First-principles data

defect complex of an oxygen vacancy and an added nitrogen atom near the a-ZrO2/a-SiO2 heterointerface, 0.3 Å from interface 1 on the amorphous ZrO2 side | hybrid DFT (HSE06) (remark: one site in one model; shallow levels aren't counted; the passivant doesn't stay bonded at the defect; the defect moves or rebonds away from this site; includes a wider rearrangement of the stack; a more oxidized form may be more stable; a charge that is stable in HSE06 wasn't tried in r2SCAN) | energetically favored charge state with the Fermi level at the top of the valence band of amorphous ZrO2: 5 e | defect charge state with the Fermi level at the conduction band edge of amorphous ZrO2: -1 e